Computed values

rVV10 run on monoclinic Mo2ReSe6 (space group Cm), 2D sheet, thickness 1 layer finished: work function = 4.19 eV
DFT-PBEsol run on tetragonal ZrMnPt2 (space group I4/mmm), neutral vacancy on the Zr sublattice, 32-atom supercell, referenced to the pure elements finished: formation energy = 3.71 eV
DFT-r2SCAN run on mitrofanovite Pt3Te4 (space group R-3m), Lu substituting for Pt (next to 6 Te), 1 in 21 finished: density of states within about 0.4 eV of the Fermi level = 0.367 states/eV per atom
DFT-PBEsol run on tetragonal Fe2Co2Pd (space group I4/mmm), (110) surface, film thickness 7.9 Å finished: net magnetic moment = 1.85 μB/atom
DFT-r2SCAN run on rhombohedral Pb2Sn2S3Se (space group R-3m), (10-10) surface, film thickness 6.0 Å finished: electron affinity = 4.30 eV
HISS run on tetragonal Zr2CoNiSb2 (space group I-42d) finished: calculated band gap = 0.00 eV
DFT-r2SCAN run on tetragonal Y4Ru3Ni (space group I4/mmm) finished: density of states within about 0.2 eV of the Fermi level = 0.552 states/eV per atom
DFT-HSE06 run on monoclinic ScBi3S6 (space group P2_1/m), (001) surface, film thickness 11.0 Å finished: calculated smallest direct gap = 1.633 eV